Calculated properties

[DFT-r2SCAN] Mg₆Se₂TeS₃ (P1): bulk modulus = 52 GPa
[DFT-r2SCAN] Ga2CO (P-4m2) (remark: without LO-TO splitting): highest zone-center phonon = 732 cm⁻¹